DFT results

rev-vdW-DF2 on r2SCAN+rVV10 geometries predicts that one Kr atom in low-density SiO2 glass (closest guest–host pair Kr···O at 2.98 Å, in one cell's bottleneck, bounded by a ring of 9 Si plus 9 O and centred 2.76 Å from the nearest atom of the glass without the guest) (remark: not checked against measurements; the glass is a bond-switching model) has an activation energy for permeation, from the gas phase to the top of the easiest path through the glass of 0.10 eV and an energy barrier for diffusion along the easiest path through the glass (highest point minus lowest-energy site) of 0.37 eV. r2SCAN on r2SCAN+rVV10 geometries gives one NH3 molecule in amorphous Si4O5N2 (at one cell's bottleneck, in a ring of 6 Si, 1 N and 5 O atoms, centred 1.67 Å from the nearest atom of the undisturbed glass, closest contact H to O 1.78 Å) (remark: not checked against measurements; a learned potential made the glass) an activation energy for permeation, from the gas phase to the top of the easiest path through the glass of 1.19 eV and an energy barrier for diffusion along the easiest path through the glass (highest point minus lowest-energy site) of 1.92 eV. r2SCAN on r2SCAN+rVV10 geometries gives one Kr atom in vitreous ZrO2 (remark: not checked against measurements; a learned potential made the glass; may be too low, as a cell with no path isn't counted; in some cells a lower path may be missing, or one of the path's saddles is unconfirmed, so the barrier may be too low) an activation energy for permeation, from the gas phase to the top of the easiest path through the glass (median of 4 cells) of 6.59 eV and an energy barrier for diffusion along the easiest path through the glass (highest point minus lowest-energy site, median of 4 supercells) of 4.15 eV. PBE0-D3(BJ) on r2SCAN+rVV10 geometries gives one CO2 molecule in hydrogenated amorphous silicon carbonitride (SiCN:H) with 39% H (modelled as Si36N22C28H54) (at one cell's bottleneck, centred 1.96 Å from the nearest atom of the undisturbed glass, closest contact C to H 2.12 Å) (remark: not checked against measurements; the glass is a bond-switching model; for the intact gas, which may also react with the glass) an activation energy for permeation, from the gas phase to the top of the easiest path through the glass of 0.27 eV and an energy barrier for diffusion along the easiest path through the glass (highest point minus lowest-energy site) of 0.59 eV. r2SCAN on r2SCAN+rVV10 geometries gives one He atom in hydrogenated amorphous silicon-carbon alloy (a-SiC:H) with 42 at.% H (model composition Si40C44H60) (diffusion bottleneck in one simulation cell, ring of 9 Si + 9 C, center 1.66 Å from the nearest unperturbed host atom, closest contact d(He–H) = 1.94 Å) (remark: not checked against measurements; the glass is a bond-switching model) an activation energy for permeation, from the gas phase to the top of the easiest path through the glass of 0.62 eV and an energy barrier for diffusion along the easiest path through the glass (highest point minus lowest-energy site) of 0.62 eV. PBE0-D3(BJ) on r2SCAN+rVV10 geometries gives one CO2 molecule in amorphous C96H54 (a-C:H, [H] = 36 at.%) (remark: not checked against measurements; the glass is a bond-switching model; for the intact gas, which may also react with the glass) an activation energy for permeation, from the gas phase to the top of the easiest path through the glass (median of 5 cells) of 1.90 eV and an energy barrier for diffusion along the easiest path through the glass (highest point minus lowest-energy site, median of 5 supercells) of 1.78 eV. r2SCAN on r2SCAN+rVV10 geometries predicts that one Cl2 molecule in porous organosilicate glass (SiCOH) with a CH3:Si ratio of 2:3 (Si27C18O45H54 model) (one amorphous cell, at the diffusion path's bottleneck, nearest atom 2.77 Å from its center in the gas-free matrix, minimum penetrant–matrix distance Cl–H 2.62 Å) (remark: not checked against measurements; the glass is a bond-switching model; for the intact gas, which may also react with the glass; a lower path may be missing; the top is approximate, as no saddle converged) has an activation energy for permeation, from the gas phase to the top of the easiest path through the glass of -0.07 eV and an energy barrier for diffusion along the easiest path through the glass (highest point minus lowest-energy site) of 0.15 eV. r2SCAN+rVV10 predicts that one CO2 molecule in amorphous SiOCN containing 11 atomic percent hydrogen (modeled as Si40O40N18C10H14) (at one cell's bottleneck, in a ring of 8 Si, 1 C, 1 N and 6 O atoms, centred 1.93 Å from the nearest atom of the undisturbed glass, closest contact O to O 2.40 Å) (remark: not checked against measurements; the glass is a bond-switching model; for the intact gas, which may also react with the glass) has an activation energy for permeation, from the gas phase to the top of the easiest path through the glass of 1.68 eV, an energy barrier for diffusion along the easiest path through the glass (highest point minus lowest-energy site) of 2.21 eV and a permeation-barrier zero-point correction ΔE_ZPE of 0.05 eV. r2SCAN on r2SCAN+rVV10 geometries gives one Kr atom in fluorine-doped silicate glass (SiOF) with 7 at% F (Si36F8O68 supercell) (one amorphous cell, at the diffusion path's bottleneck, nearest atom 2.34 Å from its center in the gas-free matrix, minimum penetrant–matrix distance Kr–F 2.87 Å) (remark: not checked against measurements; the glass is a bond-switching model) an activation energy for permeation, from the gas phase to the top of the easiest path through the glass of 0.74 eV and an energy barrier for diffusion along the easiest path through the glass (highest point minus lowest-energy site) of 0.83 eV. rev-vdW-DF2 on r2SCAN+rVV10 geometries gives one HCl molecule in organosilicate glass (SiCOH) with one methyl group to three Si (modelled as Si30C10O55H30) (at one cell's bottleneck, centred 1.48 Å from the nearest atom of the undisturbed glass, closest contact H to H 1.78 Å) (remark: not checked against measurements; the glass is a bond-switching model; the top is approximate, as no saddle converged) an activation energy for permeation, from the gas phase to the top of the easiest path through the glass of 0.04 eV and an energy barrier for diffusion along the easiest path through the glass (highest point minus lowest-energy site) of 0.46 eV. r2SCAN+rVV10 gives one H2O molecule in glassy phosphosilicate network of composition Si32P4O74 with 0.125 P atoms per Si (one amorphous cell, at its Si8P1O9 ring bottleneck, nearest atom 2.15 Å from the center in the gas-free matrix, minimum penetrant–matrix distance H–O 1.78 Å) (remark: not checked against measurements; the glass is a bond-switching model) an activation energy for permeation, from the gas phase to the top of the easiest path through the glass of 0.13 eV, an energy barrier for diffusion along the easiest path through the glass (highest point minus lowest-energy site) of 0.81 eV and a permeation-barrier zero-point correction ΔE_ZPE of 0.11 eV. PBE0-D3(BJ) on r2SCAN+rVV10 geometries gives one H2 molecule in OSG (SiCOH) with one methyl group per Si atom (modeled as Si22C22O33H66) (one amorphous cell, at the diffusion path's bottleneck, nearest atom 2.13 Å from its center in the gas-free matrix, minimum penetrant–matrix distance H–H 2.26 Å) (remark: not checked against measurements; the glass is a bond-switching model) an activation energy for permeation, from the gas phase to the top of the easiest path through the glass of 0.11 eV and an energy barrier for diffusion along the easiest path through the glass (highest point minus lowest-energy site) of 0.24 eV. r2SCAN on r2SCAN+rVV10 geometries gives one N2 molecule in amorphous Ta2O5 (at one cell's bottleneck, in a ring of 5 Ta and 5 O atoms, centred 1.31 Å from the nearest atom of the undisturbed glass, closest contact N to O 2.41 Å) (remark: not checked against measurements; a learned potential made the glass; bonds of the glass change) an activation energy for permeation, from the gas phase to the top of the easiest path through the glass of 3.71 eV and an energy barrier for diffusion along the easiest path through the glass (highest point minus lowest-energy site) of 3.77 eV. rev-vdW-DF2 on r2SCAN+rVV10 geometries predicts that one Ne atom in amorphous hydrogenated silicon nitride (SiN:H) with 20 atomic percent hydrogen (simulation cell Si44N62H26) (diffusion bottleneck in one simulation cell, ring of 6 Si + 6 N, center 1.18 Å from the nearest unperturbed host atom, closest contact d(Ne–H) = 1.85 Å) (remark: not checked against measurements; the glass is a bond-switching model) has an activation energy for permeation, from the gas phase to the top of the easiest path through the glass of 2.02 eV and an energy barrier for diffusion along the easiest path through the glass (highest point minus lowest-energy site) of 2.14 eV. PBE0-D3(BJ) on r2SCAN+rVV10 geometries gives one H2 molecule in vitreous Ga2O3 (remark: not checked against measurements; a learned potential made the glass; for the intact gas, which may also react with the glass) an activation energy for permeation, from the gas phase to the top of the easiest path through the glass (median of 5 cells) of 1.66 eV. r2SCAN+rVV10 predicts that one H2 molecule in amorphous SiBCN containing 8 atomic percent hydrogen (modeled as Si28B24N54C8H10) (at one cell's bottleneck, in a ring of 3 Si, 4 B, 1 C and 6 N atoms, centred 1.54 Å from the nearest atom of the undisturbed glass, closest contact H to H 1.79 Å) (remark: not checked against measurements; the glass is a bond-switching model; for the intact gas, which may also react with the glass) has an activation energy for permeation, from the gas phase to the top of the easiest path through the glass of 0.60 eV, an energy barrier for diffusion along the easiest path through the glass (highest point minus lowest-energy site) of 0.77 eV and a permeation-barrier zero-point correction ΔE_ZPE of 0.15 eV. r2SCAN on r2SCAN+rVV10 geometries predicts that one H2O molecule in vitreous TiO2 (closest guest–host pair H···O at 1.41 Å, in one cell's bottleneck, bounded by a ring of 5 Ti plus 5 O and centred 1.4 Å from the nearest atom of the glass without the guest) (remark: not checked against measurements; a learned potential made the glass; bonds of the glass change; for the intact gas, which may also react with the glass) has an activation energy for permeation, from the gas phase to the top of the easiest path through the glass of 1.08 eV and an energy barrier for diffusion along the easiest path through the glass (highest point minus lowest-energy site) of 1.59 eV. rev-vdW-DF2 on r2SCAN+rVV10 geometries predicts that one H2 molecule in vitreous Si2N2O (one amorphous cell, at its Si7N5O2 ring bottleneck, nearest atom 1.96 Å from the center in the gas-free matrix, minimum penetrant–matrix distance H–O 1.99 Å) (remark: not checked against measurements; a learned potential made the glass) has an activation energy for permeation, from the gas phase to the top of the easiest path through the glass of 1.19 eV and an energy barrier for diffusion along the easiest path through the glass (highest point minus lowest-energy site) of 1.10 eV. r2SCAN+rVV10 gives one NH3 molecule in amorphous SiO2 with one OH group to six Si (modelled as Si36O75H6) (remark: not checked against measurements; the glass is a bond-switching model; in some cells what the saddle joins is unconfirmed, or the barrier is only a lower bound for its path, or a lower path may be missing, or one of the path's saddles is unconfirmed, so the barrier may be too low) an activation energy for permeation, from the gas phase to the top of the easiest path through the glass (median of 5 cells) of 0.23 eV, a ZPVE-corrected permeation energy barrier (top of the easiest percolation path through the glass, free gas taken as zero, median over 5 cells) of 0.40 eV, an energy barrier for diffusion along the easiest path through the glass (highest point minus lowest-energy site, median of 5 supercells) of 1.02 eV and a ZPE-corrected diffusion barrier (highest point on the lowest-barrier path through the glass, relative to the most stable site, median of 5 cells) of 1.08 eV. rev-vdW-DF2 on r2SCAN+rVV10 geometries gives one Ne atom in sp²-hybridized amorphous BN (closest guest–host pair Ne···N at 2.33 Å, in one cell's bottleneck, bounded by a ring of 8 B plus 8 N and centred 2.15 Å from the nearest atom of the glass without the guest) (remark: not checked against measurements; the glass is a bond-switching model) an activation energy for permeation, from the gas phase to the top of the easiest path through the glass of 0.81 eV and an energy barrier for diffusion along the easiest path through the glass (highest point minus lowest-energy site) of 0.86 eV. r2SCAN on r2SCAN+rVV10 geometries predicts that one Ne atom in a-SiCN:H with 21 at.% H (modeled as Si46N32C26H28) (bottleneck in one cell, ring of 6 Si + 3 C + 3 N, center 0.69 Å from the closest atom of the pristine glass, closest contact d(Ne–H) = 2.15 Å) (remark: not checked against measurements; the glass is a bond-switching model; bonds of the glass change) has an activation energy for permeation, from the gas phase to the top of the easiest path through the glass of 1.80 eV. r2SCAN+rVV10 predicts that one triplet O2 molecule in OSG network (SiCOH) of composition Si32C16O48H32 whose bridging units are 25% CH2 (site: one cell's bottleneck, ring: 8 Si, 2 C, 6 O, center to nearest atom of undisturbed glass: 2.11 Å, shortest contact: O–H 2.23 Å) (remark: not checked against measurements; the glass is a bond-switching model; the search can miss sites where the gas takes an electron or reacts) has an activation energy for permeation, from the gas phase to the top of the easiest path through the glass of 0.56 eV, an energy barrier for diffusion along the easiest path through the glass (highest point minus lowest-energy site) of 0.85 eV and a permeation-barrier zero-point correction ΔE_ZPE of 0.05 eV. r2SCAN on r2SCAN+rVV10 geometries gives one N2 molecule in BPSG oxide with atomic ratios B/Si = 3/14 and P/Si = 2/14 (simulation cell Si28B6P4O75) (bottleneck site of one cell, centred 1.99 Å from the nearest atom of the original gas-free glass, encircled by 9 Si, 2 B and 11 O ring atoms, nearest contact nitrogen to boron at 2.56 Å) (remark: not checked against measurements; the glass is a bond-switching model) an activation energy for permeation, from the gas phase to the top of the easiest path through the glass of 1.19 eV and an energy barrier for diffusion along the easiest path through the glass (highest point minus lowest-energy site) of 1.19 eV. r2SCAN+rVV10 gives one He atom in vitreous Si3N4 (bottleneck site of one supercell, within a ring formed by 4 Si and 4 N atoms, centred 1.62 Å from the closest atom of the undistorted network, shortest contact He···Si = 1.78 Å) (remark: not checked against measurements; a learned potential made the glass) an activation energy for permeation, from the gas phase to the top of the easiest path through the glass of 2.34 eV, an energy barrier for diffusion along the easiest path through the glass (highest point minus lowest-energy site) of 2.06 eV and a permeation-barrier zero-point correction ΔE_ZPE of 0.10 eV.